When a sheet of WReMoS6 is calculated with SevenNet-0 (machine-learned potential) (remark: doubtful: the cell and its end members may not have kept one structure), the mixing energy relative to isostructural WMo2S6 and WRe2S6 sheets is 6.971 meV/atom.